Calculated properties

Calculations on arsenic on the bismuth site in PdBi in P63/mmc (1-in-16 replacement) with PBE yield a cell parameter a of 4.299 Å, a c-axis lattice parameter of 5.724 Å, a ⟨d_NN⟩ (dopant site, 6-fold coordination) of 2.676 Å and a per-atom volume change ΔV/V_0 of -1.462 %.

Calculations on indium on the gallium site (site 3 of 4) in Ga4PAs3 in P3m1 (1-in-16 replacement) with PBE yield a cell parameter a of 4.030 Å, a c-axis lattice parameter of 13.27 Å, a ⟨d_NN⟩ (dopant site, 4-fold coordination) of 2.582 Å and a per-atom volume change ΔV/V_0 of 1.514 %.

With r2SCAN, we obtain for TiH in Fm-3m a cell parameter a of 4.179 Å.

With PBE+D3(BJ), we obtain for HfTiS2Se2 in P2/m a cell parameter a of 5.852 Å, a b-axis length of 3.537 Å, a c-axis lattice parameter of 6.138 Å and a cell angle beta (conventional cell) of 90.79 degrees.

With r2SCAN+D3(BJ), we obtain for bismuth on the tantalum site in TaMoS3Se in P3m1 (1-in-4 replacement) a cell parameter a of 3.352 Å, a c-axis lattice parameter of 12.41 Å, a ⟨d_NN⟩ (dopant site, 6-fold coordination) of 2.674 Å and a per-atom volume change ΔV/V_0 of 4.504 %.

Calculations on Ga2SeS in P63mc with r2SCAN+D3(BJ) yield a cell parameter a of 3.665 Å, a c-axis lattice parameter of 15.80 Å, a ρ of 4.526 g/cc, an average distance from each atom to its closest neighbor of 2.392 Å and an average layer-to-layer distance of 7.898 Å.

Calculations on scandium on the molybdenum site (site 2 of 2) in Mo3VS8 in Imm2 (1-in-6 replacement) with PBE+D3(BJ) yield a cell parameter a of 3.189 Å, a b-axis length of 23.74 Å, a c-axis lattice parameter of 5.524 Å, a ⟨d_NN⟩ (dopant site, 6-fold coordination) of 2.480 Å and a per-atom volume change ΔV/V_0 of 2.641 %.

With PBEsol, we obtain for manganese on the molybdenum site in γ-MoC in P-6m2 (25% Mn-doped) a cell parameter a of 2.841 Å, a c-axis lattice parameter of 2.749 Å, a ⟨d_NN⟩ (dopant site, 6-fold coordination) of 2.119 Å and a per-atom volume change ΔV/V_0 of -5.522 %.